Calculated properties

## HgS₂Te₃Zn₄ [#1]
r2SCAN-L results
remark: doubtful: it includes the strain energy of another functional's geometry
energy of mixing from HgZn4S5 and HgZn4Te5 in the I-4 structure: 28.00 meV/atom